{"compound": "cubic dicalcium silicide", "method": "vdW-DF3-opt1", "remark": "without LO-TO splitting", "top optical phonon [cm⁻¹]": 226}
{"compound": "Al2GaAs2Sb", "space_group": "No. 119", "system": "P = 6 GPa", "method": "DFT-r2SCAN", "change in volume [%]": -7.330}
{"compound": "Cu2Ga2SeTe3", "space_group": "C2", "method": "DFT-PBEsol", "lattice constant a [Å]": 13.08, "lattice constant b [Å]": 5.885, "lattice constant c [Å]": 5.880, "density [g/cm³]": 5.961, "mean distance to the nearest neighbour [Å]": 2.466, "β of the conventional cell [°]": 116.3}
{"compound": "Hf3S3Se2Te", "space_group": "R3", "method": "DFT (LDA)", "calculated band gap [eV]": 0.0}
{"compound": "ZnInScSe3", "space_group": "No. 63", "system": "+1% (010) biaxial strain", "method": "PET-OMAD-S (machine-learned potential)", "volume [Å³ per atom]": 24}
{"compound": "CsIF6", "space_group": "R-3m", "method": "SevenNet-0 (machine-learned potential)", "elastic constant C11 [GPa]": 9.15, "elastic constant C12 [GPa]": 4.70, "elastic constant C13 [GPa]": 1.68, "elastic constant C33 [GPa]": 8.83, "elastic constant C44 [GPa]": -0.10}
{"compound": "AlZnBO4", "space_group": "No. 82", "system": "+0.8% (001) biaxial strain", "method": "vdW-DF-cx", "calculated band gap [eV]": 4.0}
{"compound": "nickel carbodiimide", "space_group": "No. 166", "system": "-3% (0001) biaxial strain", "method": "GW (G0W0@r²SCAN)", "calculated band gap [eV]": 2.6}
{"compound": "Sr3S2Se", "space_group": "P-3m1", "method": "PET-OMAD-S (machine-learned potential)", "volume [Å³ per atom]": 28}
{"compound": "Hf4C3N", "space_group": "No. 221", "method": "DFT (LDA)", "energy of formation [eV per atom]": -1.4}
{"compound": "LiNaRb2Se2", "space_group": "No. 115", "method": "DFT-PBEsol", "elastic Debye temperature [K]": 199.4}
{"compound": "BaB2SiS6", "space_group": "No. 1", "method": "GW (G0W0@HSE06)", "calculated smallest direct gap [eV]": 4.512}
{"compound": "Zn3Sr2Ge", "space_group": "No. 166", "method": "vdW-DF-cx", "remark": "doubtful: it includes the strain energy of another functional's geometry", "energy of formation [eV per atom]": -0.3}
{"compound": "Al3PSb2", "space_group": "I-4m2", "system": "+0.5% biaxial strain in the (110) plane", "method": "r²SCANh", "calculated smallest direct gap [eV]": 1.603}
{"compound": "AgZn2CoMg2", "space_group": "No. 12", "method": "DFT-HSE06", "volume [Å³ per atom]": 16}
{"compound": "Rh7Ru", "space_group": "No. 225", "method": "DFT-PBEsol", "volume [Å³ per atom]": 13}
{"compound": "BiIn2AgS2", "space_group": "No. 119", "method": "DFT-r2SCAN", "energy of formation [eV per atom]": -0.3}
{"compound": "AlGa2N3", "space_group": "No. 156", "method": "DFT-PBEsol", "remark": "without LO-TO splitting", "top optical phonon [cm⁻¹]": 746}
{"compound": "CuAlSe2", "space_group": "P42/m", "system": "+1.5% biaxial strain in the (001) plane", "method": "DFT-HSE06", "remark": "doubtful: two programs disagree under PBEsol", "lowest optical phonon at the zone centre (negative if imaginary) [cm⁻¹]": 57.50}
{"compound": "AlTi2InSb4", "space_group": "No. 160", "method": "GAM", "volume [Å³ per atom]": 30}
{"compound": "Ta4Nb5", "space_group": "P-3m1", "method": "PBEsol+DMFT", "largest lasting moment of a d shell in the paramagnet [μB]": 0.143, "largest instantaneous moment of a d shell [μB]": 1.737, "mass enhancement of the quasiparticles": 1.067}
{"compound": "LiCsTe", "space_group": "No. 129", "method": "DFT (LDA)", "lowest optical phonon at the zone centre (negative if imaginary) [cm⁻¹]": 49.31}
{"compound": "InScY2N4", "space_group": "No. 139", "method": "PBEsol on HSE06 bands + SOC", "electron mobility at 300 K (mean over directions) [cm²/(V s)]": 505.1, "electron mobility at 300 K (in the basal plane) [cm²/(V s)]": 417.2, "electron mobility at 300 K (along c) [cm²/(V s)]": 680.8, "hole mobility at 300 K (mean over directions) [cm²/(V s)]": 82.66, "hole mobility at 300 K (in the basal plane) [cm²/(V s)]": 114.1, "hole mobility at 300 K (along c) [cm²/(V s)]": 19.82}
{"compound": "VAu", "space_group": "Pmma", "method": "PET-OMAD-S (machine-learned potential)", "shear modulus (Hill average) [GPa]": 41.63, "Young's modulus (Hill average) [GPa]": 116.8, "Poisson's ratio (Hill average)": 0.402, "longitudinal speed of sound in a polycrystal [km/s]": 4.273, "transverse speed of sound in a polycrystal [km/s]": 1.727, "elastic Debye temperature [K]": 237.4}